Computed values

PBE+U run on Ba1 Fe1 Na1 O3 (space group Cmce, No. 64) finished: highest spin moment of any atom = 4.110 μ_B
hybrid DFT (HSE06) run on Co1 F6 Hf1 (space group Fm-3m, No. 225) finished: highest spin moment of any atom = 2.794 μ_B
DFT (r2SCAN) run on HfVO4 (space group Cmmm) finished: highest spin moment of any atom = 1.018 μ_B
PBE+U run on Al2 F9 Mn1 (space group Cmcm, No. 63) finished: highest spin moment of any atom = 3.800 μ_B
DFT (r2SCAN) run on Cu1 H12 N2 O6 Sn1 (space group P-1, No. 2) finished: highest spin moment of any atom = 0.660 μ_B
DFT (r2SCAN) run on CsMnNiF5 (space group C2/c) finished: highest spin moment of any atom = 4.590 μ_B
DFT (r2SCAN) run on CsKMnF6 (space group F-43m), on the lattice of CsRbMnF6 finished: highest spin moment of any atom = 2.780 μ_B
DFT (PBE) run on As1 Ba1 Ni2 P1 (space group P4mm, No. 99), antiferromagnetic order between adjacent (100) planes finished: highest spin moment of any atom = 0.000 μ_B, total energy minus that of the run with ferromagnetic starting moments = 5.53 meV per Ni atom
DFT (r2SCAN) run on O8 Ta2 Ti1 Y1 (space group C2, No. 5) finished: highest spin moment of any atom = 0.764 μ_B
DFT-LDA run on Bi1 La1 Mn1 O1 (space group P4/nmm, No. 129), P = 4 GPa finished: highest spin moment of any atom = 4.145 μ_B
PBE+U run on Cd1 Ni1 O10 V3 (space group C2/m, No. 12) finished: highest spin moment of any atom = 1.480 μ_B
DFT (r2SCAN) run on K5 O7 Tl1 V2 (space group Pc, No. 7) finished: highest spin moment of any atom = 1.010 μ_B
DFT (r2SCAN) run on ordered VSe1.5Te0.5, two-dimensional (2D) nanosheet, in-plane εxx = εyy = +2.4% finished: highest spin moment of any atom = 1.263 μ_B
RPBE run on Bi1 Mn2 O6 Sc1 (space group R3, No. 146) finished: highest spin moment of any atom = 3.895 μ_B
PBEsol+U run on ordered CrICl0.5Br1.5, two-dimensional (2D) nanosheet, in-plane εxx = εyy = +0.5% finished: highest spin moment of any atom = 3.204 μ_B
PBE+U run on PdMnBO4 (space group Pnma) finished: highest spin moment of any atom = 4.140 μ_B
PBE+U run on Sr4VRe2O12 (space group R-3) finished: highest spin moment of any atom = 1.720 μ_B
DFT (r2SCAN) run on Cd1 Cl4 Mn1, two-dimensional (2D) nanosheet finished: highest spin moment of any atom = 4.523 μ_B
vdW-DF-C09 run on Li2CrF6 (space group P42/mnm), +0.5% uniaxial strain along [001] finished: highest spin moment of any atom = 1.836 μ_B
PBE+U run on Be1 Cr1 Gd3 S7 (space group P6_3, No. 173) finished: highest spin moment of any atom = 6.860 μ_B
PBE+U run on Cr3 Li2 O8 V1 (space group C2/m, No. 12) finished: highest spin moment of any atom = 2.920 μ_B
PBE+U run on Ag1 Ca1 O4 V1 (space group Cmcm, No. 63) finished: highest spin moment of any atom = 0.000 μ_B
revPBE run on TiF2 (space group Fm-3m) finished: highest spin moment of any atom = 1.513 μ_B
DFT (PBE) run on MoCr22C6 (space group Fm-3m) finished: highest spin moment of any atom = 0.000 μ_B
PBE+U run on Co2 Mn2 O9 Ta2 (space group P-3c1, No. 165) finished: highest spin moment of any atom = 4.610 μ_B
DFT (PBE) run on Co6 Ge4 P2 Sr3 (space group Immm, No. 71) finished: highest spin moment of any atom = 0.260 μ_B
DFT (PBEsol) run on Ba2 Nb1 O6 V1 (space group P4/mmm, No. 123), uniaxially strained by +0.75% along [001] (remark: doubtful) finished: highest spin moment of any atom = 1.383 μ_B
DFT (PBE) run on Fe5Co4Pd (space group P4/mmm), +2% biaxial strain in the (001) plane, other dimensions held finished: highest spin moment of any atom = 2.944 μ_B, strain energy = 10.74 meV per atom, half-trace of the in-plane stress tensor (compression negative) = 6.972 GPa
hybrid DFT (HSE06) run on titanium(III) chloride, two-dimensional (2D) nanosheet finished: highest spin moment of any atom = 0.892 μ_B
PBE+U run on Ni5MoO8 (space group C2/m) finished: highest spin moment of any atom = 1.750 μ_B
DFT (PBEsol) run on Fe1 La2 O6 Sc1 (space group P4/mmm, No. 123), P = 5 GPa (remark: doubtful) finished: highest spin moment of any atom = 2.183 μ_B
PBE+U run on Ba3 Ir1 Ni1 O6 (space group R-3c, No. 167) finished: highest spin moment of any atom = 1.760 μ_B